Calculations on an unsupported (011) nanosheet comprising 8 cationic layers of orthorhombic Pca21-Hf$_{0.5}$Zr$_{0.5}$O$_2$ (polar axis c, Hf and Zr in alternate planes, with 3 NH3 taken up on each face per 37 Å² cell) with r2SCAN+rVV10 (remark: not checked against measurements; includes the effect of the field from its faces' net charge; rough, as the bare film leaves this phase) yield an integral adsorption energy per NH$_3$, starting from the uncovered film (negative for exothermic uptake) of -0.867 eV.

Calculations on a freestanding ZrO$_2$ membrane with (001) faces and 6 cation layers, derived from the centrosymmetric Pbcn polymorph (indexed on a 5.0 × 5.6 × 5.2 Å cell, with 1 H2O taken up on each face per 28 Å² cell) with HSE06 on r2SCAN+rVV10 geometries (remark: the same calculation in r2SCAN+rVV10 missed its lab check; the Pbcn crystal isn't quite a minimum; it may have no barrier to the lower form; rough, as the bare film leaves this phase; only metastable) yield an integral adsorption energy per H$_2$O, starting from the uncovered film (negative for exothermic uptake) of -1.252 eV.

Calculations on a t-HfO$_2$ (100) slab in vacuum (P42/nmc, 8 cation layers) (indexed on a 3.6 × 3.6 × 5.2 Å cell, with 3 HF taken up on each face per 37 Å² cell) with PBEsol on r2SCAN+rVV10 geometries (remark: not checked against measurements; it may have no barrier to the lower form; rough, as the bare film leaves this phase; only metastable) yield an integral adsorption energy per HF, starting from the uncovered film (negative for exothermic uptake) of -1.528 eV.